wurtzite AlN (P63mc), Ga on Al's site next to Zn on Al's site, charge 0, spin 1/2, about Cs symmetry, nucleus: Al with 4 N at 1.89 to 1.90 Å, 2.89 Å from the atom with the most spin by DFT-HSE06 (remark: the isotropic part lacks core polarization) → isotropic component of the aluminum-27 hyperfine interaction 6.34 MHz, ²⁷Al dipolar hyperfine coupling b (A∥ = a_iso + 2b) 0.39 MHz